Simulation summary

compound & space group & functional & bulk elastic modulus [GPa] \\
\hline
Cs$_3$PdPb$_4$ & Pmmn & r2SCAN meta-GGA & 13 \\
Pb$_4$OS$_3$ & Pm$\bar{3}$m & r2SCAN+rVV10 & 64 \\
LiZnGaN$_2$ & P6$_3$mc & r2SCAN meta-GGA & 100 \\
SrBi$_5$O$_9$ & P1 & r2SCAN+rVV10 & 56 \\
TaMn$_2$SiC$_2$ & P6$_3$/mmc & r2SCAN meta-GGA & 169 \\
Pa2IrAl3 & P63/mmc & r2SCAN meta-GGA & 133 \\
Mn2NiSi3 & P212121 & r2SCAN meta-GGA & 169 \\
β-KSiH$_3$ & - & r2SCAN meta-GGA & 14 \\